compound & symmetry & method & result \\
\hline
Sr2MgReO6 & I4/m & r²SCAN & energy release (−ΔE) on reactive uptake of CO₂ 1.43 eV per molecule; first-step gravimetric CO₂ capacity 15.2 % \\
EuLiP & #194 & r²SCAN & density 5.10 g cm⁻³; energy relative to competing phases -40 meV/atom; cohesive energy 3.55 eV atom⁻¹; electronic DOS g(EF) 0.20 per eV per atom \\
Nb₂Fe₅O₁₂ & #146 & r²SCAN+rVV10 & formation energy -2.07 eV atom⁻¹ \\
CuCs₂F₄ & #14 & r²SCAN+rVV10 & formation energy -2.52 eV atom⁻¹ \\
Lu2WO6 & P-31c & r²SCAN & density 9.01 g cm⁻³; cohesive energy 6.93 eV atom⁻¹ \\
Ra2CaBr6 & I4/m & r²SCAN+rVV10 & density 5.29 g cm⁻³; energy relative to competing phases 75 meV/atom; cohesive energy 3.97 eV atom⁻¹ \\
W₉O₂₄Cl₅ & #3 & r²SCAN & formation energy -2.09 eV atom⁻¹ \\
Sn₆Rh₇Dy₄ & #229 & r²SCAN & rigidity modulus 72 GPa; modulus of elasticity 183 GPa \\